Relaxed structures from a DFT study of these cases:
- Fe on Ga's site with added H near the interface of amorphous HfO2 on amorphous InGaZnO4
- Fe on Ga's site near the interface of amorphous HfO2 on amorphous InGaZnO4

They can include metastable forms and reference structures, such as a clean host or a free molecule. Learned potentials proposed many of the starting structures, and made any amorphous part.

A periodic cell (FeGa19HHf40In20O160Zn20, charge +2, net moment 2 μB), relaxed in r2SCAN:
261
Lattice="11 0 0 0 11 0 0 0 26.3517" pbc="T T T"
O 7.811 1.037 0.067
O 6 8.395 0.112
In 1.681 9.319 0.231
O 4.344 5.701 0.429
O 5.142 0.076 0.46
Ga 0.834 4.338 0.723
O 3.393 8.268 0.665
In 9.469 2.172 0.88
O 10.339 5.596 0.893
Zn 5.191 2.01 0.986
O 0.184 7.959 1.125
O 7.593 9.765 1.544
Zn 6.961 7.533 1.6
O 7.156 5.453 1.685
In 4.806 9.56 1.82
In 1.855 1.044 1.904
In 9.669 9.557 1.867
O 0.714 10.297 1.859
O 0.732 2.847 1.993
O 1.813 5.365 1.995
Zn 7.223 0.581 2.081
O 3.631 2.158 2.203
In 3.605 6.604 2.184
Ga 8.965 5.519 2.258
O 8.764 7.463 2.325
O 6.573 2.416 2.356
Ga 0.632 6.777 2.486
O 9.199 3.671 2.647
O 9.21 0.879 2.657
Zn 6.133 4.212 2.803
O 5.326 7.741 2.782
O 3.182 10.449 2.833
Zn 2.921 3.785 2.893
O 1.972 7.822 3.156
O 5.828 10.845 3.433
O 4.497 4.893 3.47
Ga 1.611 9.615 3.589
Zn 4.216 0.943 3.706
O 10.446 5.935 3.658
Zn 8.114 2.444 3.807
In 0.084 3.848 3.792
O 10.312 9.293 3.941
O 1.219 0.599 4.109
O 7.68 5.948 4.519
In 9.11 7.602 4.533
In 10.181 0.381 4.588
O 1.982 3.981 4.6
In 5.787 7.105 4.711
Ga 6.814 10.337 4.871
O 3.68 6.8 5.01
O 7.253 8.602 5.026
O 6.811 3.196 5.078
O 8.166 0.618 5.247
O 10.201 2.618 5.199
O 3.748 1.712 5.411
O 2.077 9.424 5.471
In 3.646 4.77 5.558
Ga 7.289 4.765 5.876
In 2.028 0.613 6.093
Zn 5.445 2.134 6.058
Ga 3.014 8 6.173
O 5.656 5.545 6.314
O 5.995 0.052 6.399
O 9.914 7.531 6.498
O 10.962 10.736 6.503
Zn 0.407 8.798 6.742
O 4.749 8.458 6.806
Ga 10.64 3.048 6.931
Ga 7.758 0.976 7.07
O 0.091 4.756 7.415
O 8.366 4.863 7.383
O 1.83 7.433 7.456
Ga 4.877 10.128 7.523
O 1.004 1.915 7.621
O 3.291 4.435 7.594
Ga 9.777 6.083 7.573
O 6.474 2.231 7.724
Zn 5.613 6.922 7.692
O 9.2 2.16 7.774
O 3.172 10.778 7.761
Zn 1.756 5.585 8.063
O 8.461 10.622 8.118
In 10.428 0.394 8.431
O 7.261 7.184 8.663
In 7.817 3.453 8.922
O 0.653 9.556 8.855
Zn 2.045 2.297 9.147
O 5.765 10.426 9.133
O 4.546 6.438 9.229
In 7.696 9.087 9.175
Ga 4.226 4.522 9.253
O 10.309 6.64 9.323
Ga 2.418 10.022 9.29
Zn 5.506 1.465 9.369
O 3.95 2.65 9.599
O 6.114 4.471 9.972
Ga 10.984 8.283 10.025
O 3.738 8.931 10.015
O 2.43 5.385 10.071
O 7.112 1.964 10.342
O 2.178 0.461 10.356
O 10.107 0.953 10.396
Ga 3.197 7.118 10.463
O 8.978 3.959 10.639
In 6.354 6.549 10.555
O 9.355 9.008 10.556
Ga 9.649 5.675 10.777
O 1.39 2.777 10.935
O 6.437 8.723 10.905
Fe 5.104 9.894 10.88
O 1.491 7.917 11.063
O 4.98 0.554 11.29
In 8.332 0.649 11.334
Zn 0.627 0.524 11.52
In 3.357 1.866 11.606
Ga 1.761 4.437 11.607
O 8.228 6.486 11.592
Zn 6.887 3.403 11.716
O 4.51 6.807 11.843
O 0.044 5.21 11.882
O 3.564 3.96 12.126
In 9.984 3.219 12.448
O 0.231 9.865 12.549
H 4.423 8.434 12.565
In 8.875 8.487 12.567
O 4.581 9.406 12.678
O 8.086 2.158 12.881
Ga 4.476 5.318 12.895
O 7.96 10.454 12.939
Ga 1.158 8.305 12.984
O 10.972 1.54 13.149
O 6.226 4.595 13.094
O 2.866 0.954 13.428
O 10.538 7.436 13.386
O 1.277 3.922 13.53
O 2.115 6.715 13.525
Zn 7.811 5.865 13.661
O 7.464 7.723 13.814
Zn 6.2 9.076 13.935
O 9.432 4.615 13.957
Zn 10.608 10.762 14.068
Hf 0.302 5.675 14.155
Zn 3.419 10.264 14.321
Hf 1.562 2.146 14.436
Hf 7.62 0.984 14.606
O 4.303 5.526 14.733
O 1.936 8.939 14.744
O 5.822 2.197 15.069
O 4.676 8.347 15.171
O 9.25 0.035 15.342
Hf 5.727 4.219 15.323
O 6.514 10.464 15.337
Hf 3.062 7.129 15.351
O 0.892 0.354 15.599
O 7.327 5.283 15.627
O 8.562 2.417 15.772
O 2.956 2.755 15.806
O 0.24 2.875 15.831
O 1.669 5.595 15.879
O 10.221 6.044 15.873
O 3.994 10.756 16.139
Hf 9.135 4.353 16.17
Hf 4.527 1.559 16.586
Hf 10.189 1.31 16.68
Hf 5.644 9.195 16.798
Hf 1.091 9.658 16.792
O 7.316 8.096 17
O 2.23 7.853 17.123
O 5.323 4.096 17.221
O 10.634 8.228 17.162
Hf 1.747 3.446 17.407
Hf 0.526 6.406 17.462
O 10.79 4.315 17.632
O 4.856 7.427 17.717
O 10.411 10.6 17.822
O 8.217 4.708 17.925
O 5.817 1.43 18.052
Hf 6.684 6.199 18.082
Hf 8.891 8.779 18.163
O 2.241 10.269 18.231
O 0.967 1.881 18.338
O 9.268 1.993 18.342
O 3.406 2.381 18.289
O 2.02 5.19 18.566
O 7.864 10.447 18.593
O 5.061 9.853 18.667
Hf 3.433 8.489 19.011
Hf 5.182 3.265 19.182
O 8 7.206 19.217
Hf 9.72 3.817 19.312
O 10.482 6.114 19.312
Hf 2.469 0.846 19.631
O 5.702 5.339 19.574
Hf 9.538 0.432 19.669
O 1.541 7.795 19.678
Hf 6.212 0.231 19.817
O 9.867 8.959 19.977
O 6.78 2.537 20.184
O 4.474 1.282 20.355
Hf 1.284 5.783 20.392
O 0.431 0.206 20.546
O 8.515 4.8 20.522
O 4.167 7.604 20.64
O 2.873 9.954 20.579
O 0.356 4.011 20.66
O 9.59 2.231 20.796
O 4.108 3.851 20.79
Hf 9.169 6.69 20.921
O 8.011 0.188 20.975
Hf 0.681 9.151 21.056
O 2.185 2.017 21.31
O 5.905 9.915 21.489
Hf 4.583 5.736 21.587
Hf 7.483 3.54 21.776
O 0.068 7.017 21.753
Hf 0.304 2.237 21.874
O 7.841 7.829 21.875
O 2.464 5.938 21.988
O 6.43 5.218 22.235
Hf 4.043 2.34 22.308
Hf 4.08 9.229 22.252
Hf 7.821 9.777 22.432
O 1.994 8.691 22.585
O 10.024 9.566 22.555
O 3.938 0.226 22.823
O 6.074 2.428 22.875
O 8.868 5.597 22.856
O 5.005 7.387 23.078
O 4.07 4.297 23.203
O 8.622 2.883 23.317
O 0.549 0.813 23.436
O 0.332 3.401 23.508
Hf 1.458 6.968 23.469
Hf 7.179 6.709 23.551
O 8.455 0.076 24.039
O 7.186 8.732 24.134
O 3.188 2.118 24.272
Hf 9.621 4.411 24.375
Hf 10.344 10.412 24.383
O 6.06 0.286 24.548
O 3.886 9.266 24.496
Hf 7.204 2.003 24.615
O 0.02 6.018 24.595
O 2.886 6.348 24.709
Hf 4.062 0.243 24.855
O 5.824 5.82 24.861
O 0.555 8.617 24.886
Hf 1.143 2.063 24.994
Hf 3.953 4.344 25.172
O 8.426 6.32 25.265
Hf 4.523 7.422 25.306
O 5.505 3.026 25.7
O 8.187 3.588 25.675
Hf 7.217 10.015 25.794
O 10.735 0.802 25.913
O 10.7 3.341 25.927
Hf 10.098 7.263 25.885
O 9.25 9.234 25.917
O 2.212 3.684 26.005
O 2.329 0.39 26.109
Zn 6.853 4.902 26.223

A periodic cell (FeGa19HHf40In20O160Zn20, net moment 4 μB), relaxed in r2SCAN:
261
Lattice="11 0 0 0 11 0 0 0 26.3517" pbc="T T T"
O 7.817 1.042 0.048
O 6.01 8.387 0.104
In 1.696 9.309 0.224
O 5.145 0.074 0.444
O 4.337 5.706 0.43
Ga 0.827 4.341 0.72
O 3.406 8.262 0.669
In 9.47 2.179 0.888
O 10.323 5.585 0.878
Zn 5.209 2.014 0.996
O 0.205 7.948 1.11
O 7.584 9.777 1.532
Zn 6.965 7.528 1.608
O 7.153 5.444 1.71
In 4.817 9.565 1.817
O 0.724 10.292 1.831
In 1.853 1.044 1.901
In 9.671 9.585 1.855
O 0.728 2.848 1.981
O 1.814 5.37 1.978
Zn 7.243 0.595 2.074
O 3.633 2.151 2.182
In 3.626 6.593 2.221
O 6.615 2.425 2.324
Ga 8.966 5.523 2.261
O 8.785 7.478 2.279
Ga 0.645 6.78 2.478
O 9.247 0.841 2.616
O 9.204 3.666 2.656
O 5.343 7.755 2.787
O 3.184 10.445 2.82
Zn 2.925 3.77 2.889
Zn 6.18 4.2 2.915
O 1.98 7.827 3.142
O 4.486 4.876 3.441
O 5.825 10.866 3.397
O 10.446 5.944 3.638
Ga 1.604 9.617 3.58
Zn 4.207 0.94 3.705
Zn 8.132 2.446 3.841
In 0.094 3.857 3.794
O 10.342 9.306 3.915
O 1.233 0.61 4.082
O 7.688 6.006 4.501
In 9.135 7.627 4.516
In 10.199 0.394 4.585
O 1.988 4.005 4.584
In 5.8 7.202 4.755
Ga 6.835 10.4 4.834
O 6.758 3.297 4.993
O 3.685 6.809 4.955
O 7.304 8.675 4.976
O 8.169 0.71 5.195
O 10.223 2.617 5.193
O 3.743 1.742 5.385
O 2.074 9.424 5.448
In 3.675 4.782 5.539
Ga 7.294 4.823 5.861
In 2.038 0.627 6.087
Zn 5.429 2.185 6.067
Ga 3.02 8 6.137
O 5.996 0.108 6.332
O 5.671 5.612 6.301
O 9.951 7.543 6.464
O 10.982 10.761 6.483
O 4.785 8.472 6.715
Zn 0.428 8.815 6.75
Ga 10.675 3.044 6.933
Ga 7.77 1.009 7.062
O 0.127 4.765 7.358
O 8.381 4.902 7.352
O 1.86 7.418 7.427
Ga 9.819 6.091 7.538
Ga 4.914 10.145 7.466
O 1.037 1.92 7.635
O 3.336 4.435 7.57
O 6.495 2.277 7.684
Zn 5.606 6.959 7.714
O 3.188 10.747 7.704
O 9.222 2.178 7.758
Zn 1.792 5.565 8.048
O 8.493 10.611 8.029
In 10.434 0.402 8.433
O 7.235 7.254 8.688
O 0.667 9.553 8.817
In 7.834 3.501 8.905
O 5.786 10.425 9.053
Zn 2.108 2.229 9.174
O 4.551 6.415 9.228
In 7.675 9.167 9.216
Ga 2.442 9.995 9.244
Ga 4.254 4.503 9.251
O 10.338 6.638 9.284
Zn 5.549 1.404 9.41
O 4.004 2.639 9.58
O 6.137 4.485 10.022
Ga 0.002 8.283 10
O 3.678 8.873 9.993
O 2.433 5.331 10.062
O 2.287 0.437 10.33
O 7.2 1.985 10.262
O 10.138 0.933 10.409
Ga 3.168 7.092 10.44
O 9.137 3.934 10.521
In 6.356 6.611 10.569
O 9.403 9.005 10.552
Ga 9.711 5.661 10.736
O 1.438 2.693 10.983
Fe 5.064 9.868 10.973
O 1.45 7.842 11.064
O 6.638 8.783 11.077
In 8.311 0.608 11.29
O 5.194 0.668 11.428
Zn 0.711 0.62 11.508
In 3.487 1.821 11.629
Ga 1.769 4.375 11.618
O 8.248 6.381 11.58
Zn 6.729 3.303 11.695
O 4.492 6.799 11.841
O 0.07 5.2 11.895
O 3.576 3.939 12.124
In 9.885 3.198 12.4
In 8.695 8.398 12.462
O 0.501 9.988 12.598
H 4.192 8.407 12.699
O 7.983 2.13 12.859
Ga 4.473 5.307 12.888
Ga 1.12 8.312 12.95
O 4.394 9.355 12.861
O 8.326 10.48 13.002
O 6.193 4.53 13.117
O 10.884 1.571 13.187
O 10.479 7.479 13.347
O 2.835 1.003 13.453
O 2.075 6.759 13.542
O 1.294 3.944 13.569
Zn 7.789 5.784 13.631
O 7.352 7.628 13.78
O 9.423 4.587 13.943
Zn 10.345 10.72 13.879
Zn 6.036 8.905 13.997
Hf 0.27 5.692 14.115
Zn 3.287 10.305 14.323
Hf 1.487 2.137 14.429
Hf 7.597 0.948 14.595
O 4.269 5.503 14.728
O 1.92 8.92 14.86
O 5.791 2.179 15.111
Hf 5.705 4.209 15.327
O 4.698 8.214 15.343
O 6.493 10.396 15.264
Hf 3.012 7.111 15.372
O 9.214 10.987 15.39
O 0.871 0.37 15.648
O 7.329 5.233 15.615
O 8.536 2.384 15.748
O 2.905 2.725 15.834
O 0.184 2.882 15.865
O 1.645 5.592 15.884
O 10.203 6.026 15.858
O 4.007 10.724 16.13
Hf 9.143 4.315 16.161
Hf 10.164 1.263 16.649
Hf 4.478 1.538 16.585
Hf 5.662 9.2 16.832
Hf 1.093 9.653 16.78
O 7.332 8.089 16.999
O 5.323 4.157 17.25
O 2.241 7.82 17.186
O 10.63 8.222 17.158
Hf 1.721 3.432 17.424
Hf 0.508 6.398 17.455
O 10.789 4.332 17.649
O 8.225 4.691 17.922
O 4.916 7.445 17.864
O 10.395 10.589 17.854
O 5.795 1.44 18.049
Hf 6.662 6.193 18.102
Hf 8.892 8.776 18.165
O 2.244 10.276 18.235
O 9.265 1.998 18.327
O 3.396 2.383 18.305
O 0.96 1.898 18.414
O 2.014 5.184 18.577
O 7.846 10.441 18.59
O 5.042 9.885 18.689
Hf 3.429 8.497 19.032
Hf 5.17 3.269 19.18
O 7.996 7.202 19.221
Hf 9.704 3.82 19.303
O 10.481 6.127 19.32
Hf 2.457 0.849 19.638
O 5.71 5.334 19.618
Hf 9.534 0.448 19.656
O 1.543 7.802 19.717
Hf 6.202 0.244 19.819
O 9.858 8.925 19.993
O 6.775 2.54 20.18
O 4.468 1.29 20.368
Hf 1.278 5.785 20.394
O 8.509 4.809 20.525
O 0.411 0.204 20.559
O 2.86 9.962 20.599
O 0.34 4.021 20.674
O 4.156 7.617 20.679
O 9.575 2.239 20.792
O 4.096 3.853 20.794
Hf 9.168 6.703 20.919
O 8.011 0.186 20.968
Hf 0.673 9.153 21.069
O 2.175 2.018 21.324
O 5.901 9.924 21.499
Hf 4.582 5.737 21.596
Hf 7.48 3.547 21.771
O 0.063 7.015 21.77
Hf 0.292 2.248 21.871
O 7.829 7.83 21.878
O 2.458 5.935 21.993
Hf 4.037 2.342 22.309
O 6.426 5.216 22.253
Hf 4.076 9.228 22.263
Hf 7.818 9.779 22.428
O 1.99 8.693 22.601
O 10.02 9.559 22.561
O 3.932 0.229 22.828
O 6.071 2.431 22.868
O 8.864 5.602 22.859
O 5.01 7.388 23.096
O 4.069 4.3 23.208
O 8.62 2.89 23.314
O 0.541 0.817 23.432
O 0.325 3.405 23.508
Hf 1.45 6.967 23.471
Hf 7.175 6.711 23.562
O 8.456 0.083 24.028
O 7.193 8.739 24.133
O 3.186 2.123 24.273
Hf 9.61 4.423 24.383
Hf 10.34 10.415 24.385
O 6.061 0.291 24.536
O 3.886 9.269 24.505
Hf 7.204 2.009 24.61
O 0.015 6.021 24.604
O 2.882 6.348 24.709
Hf 4.061 0.248 24.857
O 5.825 5.815 24.873
O 0.549 8.618 24.885
Hf 1.137 2.063 24.991
Hf 3.948 4.346 25.177
O 8.421 6.326 25.264
Hf 4.522 7.416 25.322
O 5.501 3.026 25.697
O 8.172 3.601 25.669
Hf 7.21 10.022 25.791
O 10.733 0.804 25.907
O 10.691 3.338 25.921
Hf 10.091 7.268 25.895
O 9.249 9.243 25.916
O 2.202 3.69 25.994
O 2.326 0.392 26.095
Zn 6.824 4.887 26.259

A periodic cell (FeGa19HHf40In20O160Zn20, charge +1, net moment 3 μB), relaxed in r2SCAN:
261
Lattice="11 0 0 0 11 0 0 0 26.3517" pbc="T T T"
O 7.814 1.041 0.063
O 6.004 8.39 0.11
In 1.685 9.314 0.234
O 4.338 5.702 0.429
O 5.145 0.073 0.458
Ga 0.825 4.34 0.722
O 3.397 8.265 0.669
In 9.467 2.171 0.89
O 10.328 5.589 0.886
Zn 5.202 2.01 0.991
O 0.186 7.955 1.124
O 7.587 9.772 1.541
Zn 6.957 7.513 1.594
O 7.146 5.435 1.7
In 4.814 9.56 1.824
In 1.852 1.044 1.907
In 9.667 9.565 1.867
O 0.717 10.294 1.854
O 0.729 2.848 1.989
O 1.81 5.37 1.985
Zn 7.23 0.58 2.096
O 3.631 2.156 2.192
In 3.612 6.599 2.199
O 6.589 2.409 2.348
Ga 8.96 5.515 2.257
O 8.764 7.463 2.305
Ga 0.635 6.78 2.486
O 9.223 0.862 2.654
O 9.196 3.664 2.651
O 5.334 7.742 2.78
O 3.185 10.452 2.824
Zn 2.92 3.779 2.888
Zn 6.159 4.192 2.881
O 1.973 7.827 3.151
O 5.825 10.845 3.439
O 4.488 4.885 3.46
O 10.442 5.936 3.647
Ga 1.617 9.62 3.59
Zn 4.218 0.947 3.704
Zn 8.132 2.43 3.84
In 0.082 3.849 3.793
O 10.315 9.294 3.933
O 1.222 0.607 4.103
O 7.681 5.961 4.507
In 9.115 7.606 4.525
In 10.185 0.376 4.599
O 1.978 3.998 4.586
In 5.794 7.14 4.726
Ga 6.808 10.355 4.888
O 6.771 3.234 5.03
O 3.689 6.821 4.982
O 7.27 8.624 5.008
O 8.158 0.647 5.244
O 10.187 2.62 5.192
O 3.751 1.735 5.394
In 3.647 4.791 5.543
O 2.099 9.438 5.459
Ga 7.283 4.778 5.866
In 2.045 0.616 6.095
Zn 5.435 2.139 6.084
Ga 3.029 8.012 6.165
O 5.66 5.57 6.3
O 5.995 0.05 6.417
O 9.916 7.533 6.481
O 10.978 10.738 6.493
O 4.77 8.464 6.79
Zn 0.412 8.797 6.754
Ga 10.634 3.047 6.932
Ga 7.751 0.965 7.094
O 0.084 4.761 7.391
O 8.371 4.856 7.357
O 1.822 7.419 7.404
O 1.006 1.922 7.611
O 3.295 4.456 7.565
Ga 9.77 6.091 7.564
Ga 4.895 10.114 7.577
O 6.479 2.245 7.718
Zn 5.635 6.934 7.697
O 3.192 10.795 7.75
O 9.203 2.15 7.769
Zn 1.75 5.582 8.05
O 8.491 10.59 8.083
In 10.437 0.39 8.433
O 7.295 7.181 8.645
O 0.652 9.552 8.829
In 7.831 3.469 8.921
O 5.833 10.428 9.147
Zn 2.048 2.28 9.15
Ga 4.225 4.526 9.24
O 4.579 6.408 9.217
In 7.708 9.089 9.199
O 10.324 6.652 9.3
Ga 2.429 10.014 9.278
Zn 5.51 1.465 9.422
O 3.947 2.678 9.565
O 3.695 8.889 9.915
O 6.141 4.465 10.007
O 2.428 5.401 10.045
Ga 0.001 8.292 10.023
O 2.17 0.478 10.315
O 7.172 1.976 10.304
O 10.108 0.94 10.399
Ga 3.199 7.151 10.419
O 9.101 3.947 10.552
In 6.362 6.572 10.554
O 9.388 9.01 10.566
Ga 9.688 5.675 10.75
O 1.384 2.779 10.945
Fe 5.21 9.949 10.946
O 6.57 8.689 10.97
O 1.462 7.886 11.08
In 8.324 0.638 11.329
O 5.034 0.685 11.322
Zn 0.644 0.557 11.518
In 3.368 1.858 11.601
Ga 1.766 4.448 11.591
O 8.247 6.42 11.594
Zn 6.794 3.351 11.71
O 4.495 6.822 11.832
O 0.063 5.233 11.892
O 3.556 3.972 12.11
In 9.957 3.218 12.407
In 8.781 8.437 12.515
H 4.394 8.485 12.575
O 0.332 9.917 12.564
O 4.606 9.435 12.745
O 8.045 2.163 12.868
Ga 4.465 5.333 12.88
Ga 1.139 8.307 12.969
O 8.03 10.46 12.959
O 6.198 4.57 13.103
O 10.928 1.556 13.162
O 2.826 0.972 13.434
O 10.506 7.466 13.385
O 1.279 3.937 13.545
O 2.094 6.73 13.532
Zn 7.805 5.817 13.64
O 7.44 7.67 13.83
O 9.433 4.596 13.948
Zn 6.17 9.008 13.97
Zn 10.553 10.745 14.035
Hf 0.283 5.69 14.137
Zn 3.393 10.287 14.295
Hf 1.525 2.156 14.427
Hf 7.604 0.965 14.589
O 4.283 5.519 14.724
O 1.946 8.939 14.775
O 5.801 2.189 15.08
O 4.692 8.291 15.24
O 9.227 0.008 15.346
Hf 5.709 4.214 15.317
Hf 3.043 7.124 15.347
O 6.507 10.444 15.334
O 0.864 0.348 15.606
O 7.326 5.249 15.618
O 8.548 2.395 15.759
O 2.931 2.737 15.82
O 0.214 2.866 15.855
O 1.656 5.599 15.878
O 10.207 6.032 15.871
O 3.988 10.743 16.126
Hf 9.135 4.331 16.162
Hf 4.507 1.546 16.582
Hf 10.163 1.282 16.66
Hf 5.651 9.193 16.811
Hf 1.102 9.652 16.781
O 7.323 8.087 17.001
O 2.241 7.842 17.143
O 5.321 4.121 17.231
O 10.64 8.226 17.156
Hf 1.733 3.432 17.419
Hf 0.52 6.399 17.453
O 10.791 4.32 17.64
O 4.885 7.429 17.789
O 10.403 10.592 17.831
O 8.221 4.696 17.924
O 5.808 1.434 18.051
Hf 6.674 6.193 18.09
Hf 8.894 8.774 18.161
O 2.24 10.272 18.233
O 9.265 1.991 18.333
O 3.403 2.376 18.296
O 0.965 1.887 18.387
O 2.018 5.183 18.57
O 7.859 10.439 18.592
O 5.05 9.869 18.676
Hf 3.435 8.49 19.019
Hf 5.178 3.265 19.178
O 8 7.201 19.219
Hf 9.713 3.814 19.306
O 10.483 6.119 19.315
Hf 2.465 0.846 19.637
O 5.707 5.334 19.595
Hf 9.54 0.434 19.662
O 1.544 7.796 19.694
Hf 6.209 0.236 19.816
O 9.866 8.944 19.982
O 6.778 2.538 20.184
O 4.473 1.284 20.364
Hf 1.281 5.781 20.39
O 8.514 4.801 20.523
O 0.424 0.2 20.555
O 2.867 9.954 20.589
O 0.348 4.014 20.669
O 4.164 7.609 20.658
O 9.587 2.23 20.791
O 4.104 3.849 20.791
Hf 9.168 6.693 20.919
O 8.013 0.184 20.97
Hf 0.68 9.149 21.06
O 2.18 2.015 21.32
O 5.903 9.919 21.494
Hf 4.583 5.734 21.589
Hf 7.481 3.544 21.774
O 0.066 7.015 21.76
Hf 0.298 2.242 21.874
O 7.837 7.828 21.878
O 2.461 5.936 21.989
O 6.428 5.218 22.244
Hf 4.041 2.339 22.309
Hf 4.079 9.227 22.257
Hf 7.82 9.777 22.43
O 1.992 8.69 22.593
O 10.021 9.562 22.561
O 3.934 0.226 22.829
O 6.074 2.429 22.875
O 8.865 5.596 22.858
O 5.006 7.387 23.088
O 4.069 4.297 23.204
O 8.626 2.884 23.312
O 0.544 0.814 23.438
O 0.329 3.402 23.511
Hf 1.454 6.965 23.468
Hf 7.177 6.71 23.559
O 8.454 0.082 24.036
O 7.188 8.738 24.135
O 3.189 2.121 24.278
Hf 9.615 4.417 24.38
Hf 10.341 10.412 24.386
O 6.058 0.291 24.549
O 3.886 9.267 24.502
Hf 7.21 2.002 24.61
O 0.018 6.019 24.601
O 2.884 6.345 24.709
Hf 4.06 0.244 24.859
O 5.824 5.819 24.869
O 0.552 8.618 24.89
Hf 1.137 2.062 24.996
Hf 3.944 4.343 25.173
O 8.425 6.327 25.264
Hf 4.521 7.418 25.313
O 5.504 3.034 25.706
O 8.176 3.596 25.667
Hf 7.212 10.019 25.796
O 10.734 0.801 25.915
O 10.691 3.336 25.927
Hf 10.094 7.265 25.889
O 9.247 9.239 25.92
O 2.202 3.688 26.001
O 2.327 0.39 26.107
Zn 6.815 4.872 26.247
